HgZnCd2Te4 (Pmm2, no. 25) was studied in DFT (PBEsol), where its average volume per atom equals 32.6 Å³ per atom.